| crystal | space group | system | functional | remark | density of states within about 0.4 eV of the Fermi level [states/eV per atom] |
|---|---|---|---|---|---|
| Mg$_{5}$Zn$_{2}$In | Fmmm, orthorhombic | Cd$_{In}$, 1 out of 4 | HSE12 | - | 0.304 |
| Ca$_{2}$ZnGa$_{4}$Al$_{3}$ | C222, orthorhombic | Au$_{Ga}$ (site 2 of 3), 1 out of 12 | PBEsol | - | 0.225 |
| Ca$_{2}$Ir$_{3}$ZnGa$_{4}$ | P-4m2, tetragonal | Hg$_{Ga}$ (site 2 of 3), 1 out of 16 | r²SCAN+SOC | - | 0.441 |
| NiCu$_{4}$Al$_{2}$ | R3m, rhombohedral | Pd$_{Cu}$ (site 1 of 4), 25% Pd doping | SG4 | - | 0.464 |
| Ti$_{5}$Al$_{2}$CN$_{2}$ | R-3m, rhombohedral | V$_{Ti}^{0}$ (next to 3 N), supercell of 40 atoms | r2SCAN | - | 0.413 |
| Ba$_{2}$Mg$_{3}$In$_{4}$Al | P-4m2, tetragonal | - | PBEsol | - | 0.444 |
| ZrTiPd | P4/mmm | - | MS-PBEl | - | 0.739 |
| Sr$_{4}$Au$_{2}$N | I4/mmm, tetragonal | V$_{Sr}^{0}$ (10-fold site), supercell of 35 atoms | HSE12s | - | 0.428 |
| RuPt$_{2}$CuAl$_{8}$ | P422, tetragonal | Ga$_{Pt}$ (next to 8 Al and 2 Cu), 1 out of 8 | PBEsol | doubtful: the cells may differ in a second way, such as a distortion that only some of them made, so their differences needn't come from the stated change | 0.442 |
| RhPt3Al4 | R3 | Zn substituting for Pt, 1 in 12 | MS1 | - | 0.353 |
| RuNi$_{4}$Si$_{10}$ | C2/m, monoclinic | Pt$_{Ni}$ (site 2 of 2), 1 out of 12 | r²SCAN-L | - | 0.258 |
| Sn$_{5}$C$_{3}$Ge$_{2}$ | P3m1, trigonal | - | r2SCAN | - | 0.189 |